First-principles data

low-density a-InGaZnO4 model with ρ = 5.24 g·cm⁻³, O atom (bonded to 1 In and 2 Ga; 3.82 Å from the defect) at interstitial H (charge +1; as a hydroxyl; nearest metals Ga at 2.4 Å, In at 2.6 Å, Zn at 3.2 Å, Zn at 3.4 Å and Ga at 3.8 Å) | r2SCAN meta-GGA (remark: such values missed their lab check; a learned potential made the glass; the structure isn't a minimum in HSE06) | C_Q(¹⁷O): 6.26 MHz | electric field gradient asymmetry parameter: 0.44